DFT results

Formula & Space group & Case & Theory & Remark & Result \\
\hline
Mo & No. 229 & brittle cleavage along a (100) sheet of Li solutes occupying Mo lattice sites, 2.52 Li per nm² or 1 per 4 primitive cells of the plane, neutral cell, cut between atomic planes 1.58 Å apart & RPBE on rescaled r²SCAN geometries & not checked against measurements; may be of another magnetic state & ideal work of separation to form two relaxed surfaces 5.04 J m-2 \\
bare, unpassivated (0001) surface of the α polymorph of Al2O3 & - & Cl atom (bonded to Nb, and to Al of the surface; one of 3 alike) of intact adsorbed NbCl5, coverage 0.73 per nm² & r²SCAN ΔSCF on r²SCAN+rVV10 geometries & not checked against measurements; at best metastable, as a reacted form is lower & Cl 2p3/2 core-level shift vs. the mean of the 5 Cl atoms bonded to Nb in gas-phase NbCl5 -1.19 eV; initial-state effect on the chlorine 2p3/2 binding-energy shift with respect to Cl bound to Nb in gas-phase NbCl5, an average over 5 such atoms -0.51 eV; final-state (screening) contribution to the Cl 2p3/2 binding-energy shift relative to Cl bonded to Nb in gaseous NbCl5, averaged over 5 such atoms -0.68 eV \\
CHCHC(C)CHCH* → CHCHCCHCH* + C* over the Si-terminated HfSi(210) surface, axes b < c < a & - & - & rev-vdW-DF2 & the surface itself rearranges & C–C distance at the transition state (breaking bond) 1.84 Å; abs(ν_imag) at the TS, rigid slab 339 cm-1; q_ads(TS), net Bader charge -4.06 e; ZPE correction to Ea,fwd -0.04 eV \\
sinoite (Si2N2O) & - & Ar interstitial defect, in the lowest form on its migration path & PBEsol & not checked against measurements & relaxation volume ΔV_rel of the 0 charge state 15.3 Å³ \\
otherwise clean InN(10-10) surface & - & reaction CH3* + H* → CH4(g) (recombinative desorption) at two bonded surface atoms (In-CH3 and N-H), 1.61 nm² cell & HSE06-D3(BJ)//r²SCAN+rVV10 & not checked against measurements & ΔE_rxn (separated products) 1.72 eV; pre-desorption reaction energy (to adsorbed products) 1.43 eV; E_des (product) 0.29 eV \\
ordered Hf0.5Zr0.5O2 & No. 7 & substitutional Ta on the Hf site, net spin 1 μB at charge 0 and 2 μB at charge -1 & r2SCAN & such values missed their lab check & relaxation energy in charge state 0, from the equilibrium geometry of charge state -1 0.71 eV; SHR in charge state 0, from the geometry of charge state -1 14; accepting-mode phonon energy ħΩ for charge state 0, along the 0/-1 configuration coordinate 42 meV; accepting-mode phonon energy ħΩ for charge state -1, along the 0/-1 configuration coordinate 37 meV \\
the reaction Co(tmeda)Cl2(g) + H2O2(g) → Co(s) + tmeda(g) + O2(g) + 2 HCl(g) & - & tmeda: tetramethylethylenediamine & ωB97M-V with measured sublimation enthalpies & this method missed its lab check & reaction enthalpy at 298 K 2.69 eV \\
one additional F atom incorporated in an amorphous Ta50C25N25 matrix & - & in one cell, at the highest saddle of the easiest endless path, with nearby atoms Ta 2.03, Ta 2.11, Ta 2.18 Å away & r2SCAN & a learned potential made the glass & AIM charge of F -0.82 e; approximate partial molar volume of fluorine (per atom) 9.7 Å³; largest displacement magnitude among host atoms (on N) 1.15 Å \\
wurtzite GaN & No. 186 & B-Sc pair (B_Ga–Sc_Ga), charge +1, spin 1/2, about Cs symmetry, nucleus: Ga with 4 N at 1.92 to 1.96 Å, 1.96 Å from the atom with the most spin & HSE06 & the isotropic part lacks core polarization & gallium-69 contact hyperfine constant -91.7 MHz; anisotropic part (A∥ − a_iso)/2 of the ⁶⁹Ga hyperfine interaction 2.96 MHz \\
diffusion of the interstitial O along the coincidence interface of C54 TiSi2(001) with Si-terminated 3C-SiC(111) & - & matched at 3:7 surface cells, rotated by 10.7°, SiC strained by 1.6% and 1%, with a the shortest axis and c the longest & r2SCAN & this method missed its lab check; an idealized interface & E_segr vs the same defect in bulk TiSi2 (<0 = bound) -2.46 eV \\
BiSbTe3 & No. 10 & substitutional Si on the Te site, an ordered alloy, on the 2n site with 1 Sb + 2 Bi neighbours at a mean 3.04 Å & DD-RSH-CAM & a further charge may be stable; this method missed its lab check & q_max (stable charge states) 0.00 e; lowest stable net charge -2 e \\
reaction CO* → C* + O* on Si-terminated Mo3Si(110) precovered with 3.0 CO per nm² & - & 1.35 nm² cell & rev-vdW-DF2 & this method missed its lab check on clean surfaces' barriers; any barrier to entering the layer is left out & saddle-point energy with respect to the gaseous reactant 0.19 eV \\